DFT results

Crystal & Symmetry & Method & Result \\
\hline
HfS2 & R-3m & r²SCAN+rVV10 & rms displacement along one axis at 298 K (Hf) 0.096 Å; rms displacement along one axis at 298 K (S) 0.093 Å \\
HfAl4C4 & P-3m1 & r²SCAN & rms displacement along one axis at 298 K (Hf) 0.053 Å; rms displacement along one axis at 298 K (Al) 0.063 Å; rms displacement along one axis at 298 K (C) 0.062 Å \\
ScGaTeO6 & P-31c & r²SCAN & rms displacement along one axis at 298 K (Sc) 0.065 Å; rms displacement along one axis at 298 K (Ga) 0.063 Å; rms displacement along one axis at 298 K (Te) 0.051 Å; rms displacement along one axis at 298 K (O) 0.070 Å \\
Ca3SnTe4 & P4/mmm & r²SCAN+rVV10 & rms displacement along one axis at 298 K (Ca) 0.109 Å; rms displacement along one axis at 298 K (Sn) 0.132 Å; rms displacement along one axis at 298 K (Te) 0.102 Å \\